{"compound": "PbZr2P", "space_group": "P6_3/mmc", "system": "-1.5% biaxial strain parallel to (10-10), zero out-of-plane strain", "method": "r2SCAN", "average nearest-neighbor distance [angstrom]": 2.674, "smallest first-neighbour distance of lead [angstrom]": 3.062, "longest Pb–neighbour distance in the first coordination sphere [angstrom]": 3.063}
{"compound": "C6H9N3S2", "space_group": "P21", "system": "+1.2% biaxial strain in the (001) plane", "method": "rVV10", "remark": "doubtful", "hole effective mass m_h* harmonically averaged over directions [m_e]": 4.289}
{"compound": "CaSrBa2S4", "space_group": "Imma", "method": "mBEEF", "remark": "doubtful: it includes the strain energy of another functional's geometry", "ΔE vs. P2/m order [meV/atom]": -0.027}
{"compound": "Cs2PbTe2", "space_group": "Ibam", "system": "-2.4% biaxial strain in the (001) plane", "method": "r2SCAN", "remark": "doubtful", "electron band mass [m_e]": 1.34}